At the r2SCAN molecular dynamics level, the recoil ejection of HfCl from the surface of amorphous HfO₂ with 6.7 OH per nm², then with OH replaced by Cl at 6.7 per nm² (outward-normal kick to the whole HfCl group incl. shared ligands, 3 Hf-O, 3 Hf-Cl and 1 Cl-Hf bonds to the surface, Hf 3.66 Å below the highest atom, 1.19 nm² cell, 0 K, one trajectory, 15.38 eV recoil, departing fragment = kicked atoms plus ligands that stayed on them, minus any that broke away) (remark: may be off, as the trajectory didn't conserve energy well; a learned potential made the glass) shows a surface-ward force on the departing fragment at 15.21 fs of 7.01 eV/Å, a surface-ward force on the departing fragment at 31.55 fs of 7.22 eV/Å, a surface-ward force on the departing fragment at 48.88 fs of 5.44 eV/Å, a surface-ward force on the departing fragment at 71.79 fs of 3.44 eV/Å, a surface-ward force on the departing fragment at 101.95 fs of 1.93 eV/Å and a surface-ward force on the departing fragment at 137.74 fs of 1.82 eV/Å.

At the r2SCAN molecular dynamics level, the recoil ejection of SiI from the surface of H-passivated Si(111) (one H per top-layer Si) after substitution of I for H at 2.6 nm⁻² (kick along the outward normal to the group SiI as a whole, which has 3 Si-Si bonds to the surface and whose Si lies 2.48 Å below the highest atom, 1.15 nm² cell at 0 K, one trajectory after a recoil of 29.13 eV, the departing fragment being the kicked atoms with any ligands that hung on them, less any that have broken away) shows a surface-ward force on the departing fragment at 8.78 fs of 3.27 eV/Å, a surface-ward force on the departing fragment at 17.82 fs of 4.73 eV/Å, a surface-ward force on the departing fragment at 27 fs of 3.68 eV/Å, a surface-ward force on the departing fragment at 36.32 fs of 2.64 eV/Å, a surface-ward force on the departing fragment at 45.8 fs of 2.06 eV/Å and a surface-ward force on the departing fragment at 55.47 fs of 2.07 eV/Å.

At the r2SCAN molecular dynamics level, the recoil ejection of H from the surface of α-cristobalite SiO2(101) with 4.9 F per nm², then modified (added HF: 4.9 per nm²) (kick along the outward normal to the H atom and not to its ligands, which has 1 H-F bond to the surface or its ligands and lies 1.16 Å below the highest atom, 1.63 nm² cell at 0 K, one trajectory after a recoil of 7.445 eV, the departing fragment being the kicked atoms with any ligands that hung on them, less any that have broken away) shows a surface-ward force on the departing fragment at 28.71 fs of 0.09 eV/Å.

According to r2SCAN molecular dynamics, the recoil ejection of AlF from the surface of fluorinated α-Al2O3(0001), with 15.3 bridging F per nm², then modified (O replaced by 2 F: 2.9 per nm²) (outward normal recoil of the entire AlF group, E = 6.767 eV (5 Al-F bonds to the substrate, Al depth 1.35 Å from the topmost atom), 1.37 nm² lateral cell, 0 K, 1 trajectory, ejected fragment = kicked atoms + ligands carried along − any that split off) (remark: may be off, as the trajectory didn't conserve energy well) has a surface-ward force on the departing fragment at 9.86 fs of 3.65 eV/Å, a surface-ward force on the departing fragment at 23.16 fs of 4.78 eV/Å, a surface-ward force on the departing fragment at 38.45 fs of 3.26 eV/Å, a surface-ward force on the departing fragment at 65.38 fs of 1.74 eV/Å, a surface-ward force on the departing fragment at 101.28 fs of -1.92 eV/Å and a surface-ward force on the departing fragment at 128.28 fs of 1.97 eV/Å.

At the r2SCAN molecular dynamics level, the recoil ejection of GeF from the surface of fluorinated rutile GeO2(110), with 5.6 terminal F and 5.6 bridging F per nm² (outward-normal kick to the whole GeF group incl. shared ligands, 4 Ge-O, 1 Ge-F and 1 F-Ge bonds to the surface, Ge 1.96 Å below the highest atom, 1.07 nm² cell, 0 K, one trajectory, 18.0 eV recoil, departing fragment = kicked atoms plus ligands that stayed on them, minus any that broke away) shows a surface-ward force on the departing fragment at 8.77 fs of 8.50 eV/Å, a surface-ward force on the departing fragment at 18.69 fs of 6.40 eV/Å, a surface-ward force on the departing fragment at 30.06 fs of 5.15 eV/Å, a surface-ward force on the departing fragment at 42.26 fs of 4.65 eV/Å, a surface-ward force on the departing fragment at 57.77 fs of 4.42 eV/Å and a surface-ward force on the departing fragment at 79.45 fs of 1.16 eV/Å.